Computed values

Task: estimate the r2SCAN+rVV10 result for non-crystalline In2O3–ZrO2 (90.5 mol% In2O3, 9.5 mol% ZrO2) (remark: a learned potential made the glass).
Answer: dens. 6.866 g cm⁻³, Young's modulus of elasticity 116.430 GPa, average coordination number of the cations 5.720, mean bond distance 2.165 Å and ΔE_form -1.895 eV per atom